DFT results

Ti₃WRu₄ (11-20) in R-3m, t_film = 10.8 Å by HSE12s (remark: doubtful: it includes the strain energy of another functional's geometry) → surface energy 2.56 J/m2
ordered Ga₀.₈Al₀.₂As (010) in Cm, t_film = 6.0 Å by r²SCAN+D3(BJ) → ionization energy 5.37 eV
Mg2LaAu4Zn in R-3m, (10-10) surface, 3.9 Å film by DFT-r2SCAN → surface energy 1.01 J/m2
ScInS₂ in P6₃/mmc by DFT-HSE06 → volume 22.6 Å³/atom
CdHg₂Zn₂Se₅ (100) in Imm2, t_film = 8.3 Å by DFT-PBEsol → ionization energy 5.35 eV
In₂Al₂N₃P (11-20) in P3m1, t_film = 6.8 Å by DFT-PBEsol → ionization energy 4.92 eV
ordered ZnS₀.₂₅Te₀.₇₅ in Cm by DFT-PBEsol → formation energy -0.47 eV/atom
SrCa2Ag9 in C2/m, neutral Ca-on-Ag antisite (site 1 of 3), 36-atom cell by DFT-PBEsol → density of states within about 0.4 eV of the Fermi level 0.450 states/eV per atom